First-principles data

Within DFT-LDA, a slab model of the (001) surface of Ag (metallic silver) (approximately 10 Å thick, with Au on the outermost Ag sites) is found to have a density of states within about 0.2 eV of the Fermi level of 0.285 states/eV per atom.